## trigonal ordered Mg0.5Hg0.5Te (P3m1)
DFT-PBEsol results
remark: doubtful; without LO-TO splitting
highest phonon wavenumber at q = 0 (without LO–TO splitting): 246 cm^-1

## monoclinic AgAl3 (C2/m), -0.8% biaxial strain in the (001) plane
SevenNet-l3i5 (machine-learned potential) results
average volume per atom: 16.8 Å³/atom